First-principles data

At the r2SCAN+D4 level, Ti2GeTe2 in P-3c1 shows a crystal density of 5.88 g/cm3, an energy above the lowest-energy combination of other phases of 54 meV/atom and a DOS at E_F of 0.34 per eV per atom. According to r2SCAN+rVV10, tetragonal K5As4 in I4_1/a has a crystal density of 2.74 g/cm3, an energy above the lowest-energy combination of other phases of 101 meV/atom and an E_coh per atom of 2.36 eV atom⁻¹. According to r2SCAN, orthorhombic Mg2Zr5N8 in F222 has a crystal density of 5.48 g/cm3, an energy above the lowest-energy combination of other phases of 45 meV/atom and an E_coh per atom of 6.34 eV atom⁻¹. At the r2SCAN level, monoclinic CaLaCoNiAl4 in P2_1/m shows a crystal density of 4.44 g/cm3, an energy above the lowest-energy combination of other phases of 49 meV/atom, an E_coh per atom of 4.19 eV atom⁻¹ and a DOS at E_F of 0.50 per eV per atom.